Calculated properties

## Zr2RhIrGeTe [Pmm2], (011) surface
DFT (r2SCAN) results
remark: may be polar
surface energy γ: 1.61 J m-2